DD-PBE0 on HSE06 geometries predicts that the (Mg_Zn + Li_Zn) complex in wurtzite ZnO (P6₃mc) (charge 0, spin 1/2, about Cs symmetry, nucleus: Zn with 4 O at 1.94 to 2.01 Å, 2.01 Å from the atom with the most spin, mean of 2 alike) has a quadrupole coupling eQVzz/h of ⁶⁷Zn of 17.7 MHz and a net spin on the atom (in its Voronoi cell) of 0.008 electrons.
DD-PBE0 on HSE06 geometries predicts that the (Zn_Al + Zn_Al) complex in sapphire (Al₂O₃) (charge 0, spin 1, about Ci symmetry, nucleus: Zn with 6 O at 1.91 to 2.16 Å, part of the defect, 1.98 Å from the atom with the most spin, mean of 2 alike) (remark: HSE06, which gave the structure, may spread the hole too far; the sign means little, as η is near 1) has a quadrupole coupling eQVzz/h of ⁶⁷Zn of -16.5 MHz.